{"compound": "Eu₂Rh₂Al₈SiGe₃", "space_group": "I4mm, No. 107", "method": "DFT (PBEsol)", "total magnetic moment per atom [μB/atom]": 0.85}
{"compound": "MnB₄ (manganese tetraboride)", "space_group": "Pnnm, No. 58", "system": "+0.75% uniaxial strain along [001]", "method": "v2-sregTM", "total magnetic moment per atom [μB/atom]": 0.12}
{"compound": "MnRhAsO", "space_group": "Pmmn, No. 59", "system": "spins 90° spiral", "method": "HSE06 hybrid DFT", "total magnetic moment per atom [μB/atom]": 0.00}
{"compound": "LaMnSbO₆", "space_group": "P312, No. 149", "system": "-2% biaxial strain in the (0001) plane", "method": "mBEEF", "total magnetic moment per atom [μB/atom]": 0.33}
{"compound": "Fe₄Ni₃", "space_group": "I4/mmm, No. 139", "system": "-3.6% uniaxial strain along [001], other dimensions held", "method": "DFT (PBEsol)", "total magnetic moment per atom [μB/atom]": 1.58}
{"compound": "MgVF₆", "space_group": "C2/m, No. 12", "system": "-1% biaxial strain in the (100) plane", "method": "HSE06 hybrid DFT", "total magnetic moment per atom [μB/atom]": 0.12}
{"compound": "NbFeIr2", "space_group": "P4/mmm", "method": "DFT (PBEsol)", "total magnetic moment per atom [μB/atom]": 0.24}
{"compound": "CsCl-type cobalt monosilicide", "system": "-4.5% biaxial strain in the (001) plane", "method": "r²SCAN+SOC", "total magnetic moment per atom [μB/atom]": 0.30}
{"compound": "RhNi4", "space_group": "I4/mmm", "system": "-1% biaxial strain in the (001) plane", "method": "DFT (PBEsol)", "total magnetic moment per atom [μB/atom]": 0.65}
{"compound": "TiMnFePt", "space_group": "F-43m, No. 216", "system": "+2.25% biaxial strain in the (001) plane, other dimensions held", "method": "r2SCAN meta-GGA", "remark": "doubtful", "total magnetic moment per atom [μB/atom]": 1.30}
{"compound": "CoNi8", "space_group": "I4/mmm", "method": "HSE06 hybrid DFT", "total magnetic moment per atom [μB/atom]": 0.94}
{"compound": "CuAl₂GeO₆", "space_group": "P-3m1, No. 164", "method": "DFT-LDA", "total magnetic moment per atom [μB/atom]": 0.00}